According to DFT (PBEsol), NiPdCo2 [I-4m2] has a density of electronic states g(E) within roughly 0.2 eV on either side of the Fermi level of 1.139 states/eV per atom, a Fermi velocity averaged over the Fermi surface of 2.870 10⁵ m/s, a spin polarization around the Fermi energy of -73.83 %, a G_H of 98.95 GPa, an aggregate Young's modulus Y (VRH) of 258.5 GPa and a C11 of 293.0 GPa.

At the HSE06 hybrid DFT level, Ga3AlNi4Mn4Nb4 [P-43m] (remark: doubtful: it includes the strain energy of another functional's geometry) shows a formation enthalpy of 0.13 eV/atom.

At the HSE06 hybrid DFT level, the neutral sulfur vacancy (V(S)) (4-fold site) in BiMnS2Br [C2/m] (supercell size: 30 atoms) (remark: not the ground state) shows a calculated widest DOS gap near the Fermi level E_F of 1.507 eV, a calculated energy gap between occupied and unoccupied states of 1.507 eV, a total spin magnetic moment of the cell of 30 Bohr magnetons and a largest atomic spin magnetic moment of 4.596 Bohr magnetons.

At the HSE06 hybrid DFT level, vanadium replacing zinc (site 2 of 4) in 8H-ZnS (1/24 substitution) (remark: doubtful) shows a calculated widest DOS gap near the Fermi level E_F of 1.511 eV. When undoped ZnS (8H, P63mc) is measured, the band gap is 3.83 eV.

At the rev-vdW-DF2 level, mercury replacing indium (Hg(In)) in AlGa2InP4 [Pm] (1/4 substitution) shows a calculated widest DOS gap near the Fermi level E_F of 0.870 eV and a calculated energy gap between occupied and unoccupied states of 0.000 eV.

At the r²SCAN+D3(BJ) level, Zr2I5Br [Amm2] shows a formation enthalpy of -1.46 eV/atom.

At the DFT (PBEsol) level, FeCoNi3 [Cmcm] shows a cell length a of 3.519 Å, a lattice parameter b of 17.31 Å, a unit-cell parameter c of 3.464 Å, a crystallographic density D_x of 9.157 g/cc, an average nearest-neighbor distance ⟨d_NN⟩ of 2.443 Å and a smallest interatomic separation of 2.433 Å.

According to r2SCAN meta-GGA, the neutral scandium vacancy (V(Sc)) in InSc3S [Pm-3m] (supercell size: 40 atoms) has an average outward displacement of the defect's nearest neighbors of -0.264 Å and a largest displacement of a host atom of 0.264 Å.

According to HSE06 hybrid DFT, Na substituting for Si in TaSi2 [P3112] (1 in 18) has a density of electronic states g(E) within roughly 0.4 eV on either side of the Fermi level of 0.232 states/eV per atom.

At the r2SCAN meta-GGA level, zinc replacing magnesium (Zn(Mg)) in IrMgP [Pnma] (1/8 substitution) shows a density of electronic states g(E) within roughly 0.4 eV on either side of the Fermi level of 0.292 states/eV per atom.

At the TM level, AgRbC2 [P4/mmm] shows a calculated bandgap of 2.42 eV.

At the HSE06 hybrid DFT level, Sn2FeZrHf5 [Amm2] shows a mean atomic volume of 20.8 Å^3/atom.

At the r2SCAN meta-GGA level, the neutral carbon interstitial (C(i)) in Al2Hf5N3 [R-3m] (relative to the pure elements, supercell of 40 atoms) shows a defect formation enthalpy ΔH_f of 0.75 eV.

According to SevenNet-0 (machine-learned potential), the (10-10) surface of Y2NO [R-3m] (9.8 Å film) has a γ_surf of 1.26 J/m².

According to BEEF-vdW, the neutral yttrium vacancy (V(Y)) in PtRhY [Imma] (relative to the pure elements, supercell of 36 atoms) (remark: doubtful: it includes the strain energy of another functional's geometry) has a defect formation enthalpy ΔH_f of 2.10 eV.

At the DFT-LDA level, the Au2RhY(100) surface [I-4m2] (10.4 Å thick film) shows a work function Φ of 3.90 eV.

According to r²SCAN+D3(BJ)-ATM, Bi substituting for Nb in Sc3NbO [R-3m] (1 in 7) has a density of electronic states g(E) within roughly 0.4 eV on either side of the Fermi level of 0.811 states/eV per atom.

At the r2SCAN meta-GGA level, neutral antisite indium on the gold sublattice (In(Au)) in InAu2Sr [P63/mmc] (supercell size: 32 atoms) shows a density of electronic states g(E) within roughly 0.4 eV on either side of the Fermi level of 0.435 states/eV per atom.

According to HSE06 hybrid DFT, neutral interstitial oxygen (O(i)) in ScYO2 [R-3m] (supercell size: 28 atoms) (remark: doubtful) has a total spin magnetic moment of the cell of 0.500 Bohr magnetons and a largest atomic spin magnetic moment of 0.096 Bohr magnetons.

At the r2SCAN meta-GGA level, the PdIrSi2(001) surface [P21/m] (12.1 Å thick film) shows a work function Φ of 4.69 eV.

At the MS0 level, the neutral carbon vacancy (V(C)) (site 6 of 6) in TiSi4TaC6 [P3m1] (supercell size: 48 atoms) shows a density of electronic states g(E) within roughly 0.4 eV on either side of the Fermi level of 0.168 states/eV per atom.

According to HSE06 hybrid DFT, the RhMo2Ti2(110) surface [I4/mmm] (6.6 Å thick film) has a work function Φ of 4.51 eV.

At the DFT (PBEsol) level, Al2Ga2BN5 [Imm2] shows a G_H of 123.4 GPa, an aggregate Young's modulus Y (VRH) of 311.4 GPa, a ν_H of 0.262 and an empirical Vickers hardness estimate of 18.63 GPa.

According to WC, P substituting for S in FeSeS [P21/c] (1 in 8) has a total spin magnetic moment of the cell of 1 Bohr magnetons and a largest atomic spin magnetic moment of 0.544 Bohr magnetons.

At the HSE12 level, Fe2MnScC [P4/mmm] shows a density of electronic states g(E) within roughly 0.4 eV on either side of the Fermi level of 0.291 states/eV per atom, a spin polarization around the Fermi energy of -34.29 % and a largest atomic spin magnetic moment of 3.297 Bohr magnetons.

At the HSE06 hybrid DFT level, Zn3BeSe4 [R3m] shows a cell length a of 3.935 Å, a unit-cell parameter c of 38.70 Å, a crystallographic density D_x of 5.000 g/cc, an average nearest-neighbor distance ⟨d_NN⟩ of 2.374 Å and a smallest interatomic separation of 2.217 Å.

At the HSE06 hybrid DFT level, Al4CaBaSe4Te4 [C222] shows a formation enthalpy of -1.20 eV/atom.

According to HSE06 hybrid DFT, a neutral Br-on-Cl antisite in a sheet of ZrBrCl (36-atom cell) (remark: doubtful) has an E_vac − E_CBM of 2.83 eV.

According to r2SCAN meta-GGA, neutral antisite yttrium on the cobalt sublattice (Y(Co)) in Co2Y2Mg3 [Cmmm] (supercell size: 35 atoms) has an average outward displacement of the defect's nearest neighbors of 0.197 Å and a largest displacement of a host atom of 0.342 Å.

At the N12 level, the VAl2O5(001) surface [Cmcm] (4.8 Å thick film) shows a work function Φ of 3.78 eV.

At the HSE06 hybrid DFT level, the Pd2GdSi(100) surface [Pnma] (11.0 Å thick film) (remark: doubtful: it includes the strain energy of another functional's geometry) shows a γ_surf of 1.63 J/m².

At the HSE06 hybrid DFT level, the CuAuNi2(110) surface [P4mm] (5.7 Å thick film) shows a magnetization M of 0.47 μB per atom.